{"formula": "Mn3CoMg2O8", "sg": "C2/m, no. 12", "xc": "r2SCAN", "density ρ [g/cm³]": 4.51, "decomposition energy (negative if stable) [meV per atom]": 43, "cohesive energy (E_coh) [eV per atom]": 5.09}
{"formula": "Co2Ag3F7", "sg": "P1, no. 1", "xc": "r2SCAN+U", "density ρ [g/cm³]": 5.94, "decomposition energy (negative if stable) [meV per atom]": 27}